Simulation summary

Compound  Space group  Case  Functional  Remark  Result
BaBiBrCa(10-11) surface  R-3m  4.5 Å thick film  PET-MAD-S 1.6 (machine-learned potential)  -  surface energy per unit area 0.42 J/m2
CClO2Pb(110) surface  C2/m  12.4 Å thick film  DFT (LDA)  doubtful: it includes the strain energy of another functional's geometry  surface energy per unit area 0.28 J/m2
Hf2TiS4Se2  -  neutral S vacancy (next to 3 Hf) in a sheet, 27-atom cell, from the pure elements  DFT (r2SCAN)  -  energy of formation 3.10 eV
Mg3Cd3Se4Te2  P3m1  Sb substituting for Te (next to 4 Cd), 1 in 8  TASK  doubtful: the moment doesn't fit the electron count, so bands are partly filled on this k-mesh  cell spin magnetic moment 0.846 μ_B; maximum atom-resolved spin moment 0.206 μ_B
IrSn  P-3m1  Lu-for-Sn substitution (Lu_Sn), substitution level 1/18  hybrid DFT (HSE06)  -  substitution energy E_sub -0.81 eV
WSSe  Pmma  sheet, 2 layers  rev-vdW-DF2  -  valence band maximum below the vacuum level 5.21 eV
BaNb7O9  P4/mmm  Cd-for-Nb substitution (Cd_Nb) (site 3 of 3), 7.14% Cd substitution  r2SCAN+SOC  -  D(E) averaged from about 0.4 eV below to about 0.4 eV above E_F 0.275 states/eV per atom
YBi5Sc2O12  P1  -  DFT (PBEsol)  -  CBM effective mass 1.38 m0